Simulation summary

Compound & Symmetry & Functional & Result \\
\hline
PbSe$_{3}$SrTeZn$_{2}$ & Pm, monoclinic & DFT (PBEsol) & formation energy -0.81 eV/atom \\
GeRhTi & P6$_{3}$/mmc, hexagonal & PET-OMAD-S (machine-learned potential) & shear modulus (Hill average) 43.92 GPa; Young's modulus (Hill average) 121.7 GPa; elastic constant C11 303.3 GPa; elastic constant C12 162.2 GPa; elastic constant C13 110.8 GPa; elastic constant C33 240.5 GPa \\